Computed values

Q: What does MS2 give for the (11-20) surface of AlBNP (P3m1) (6.3 Å film)?
A: The calculated band gap is 2.3 eV.

Task: estimate the DFT (PBE) result for α-HGaO2.
Answer: calculated E_g (direct) 3.760 eV
In the lab, HGaO2 (α, orthorhombic, Pnma) shows an optical gap of 5.27 eV (direct allowed, sol-gel film on quartz annealed at 300 C, UV-VIS absorption).